short-circuited Pd(111)/wurtzite AlN(0001)/Pd(111) capacitor, 8 cation planes thick, fcc Pd strained to fit the film, abrupt single-domain model, at the interface that the polarization points toward; r2SCAN+rVV10 (remark: not checked against measurements); interfacial Al–Pd contact density (Al in the film, Pd in the electrode): 28.0 per nm²; shortest distance from a film aluminum atom to an electrode palladium atom: 2.43 Å; average Al(film)–Pd(electrode) bond length: 2.68 Å